DFT-r2SCAN predicts that a Nb–Si defect pair (Nb_Hf–Si_Hf) in monoclinic HfO2 (net spin 2 μB at charge -1 and 1 μB at charge -2, in a metastable form at charge -2) (remark: such energies were too low in their lab check) has a vertical absorption energy for exciting an electron from the defect at charge -2 to the conduction band of 0.76 eV.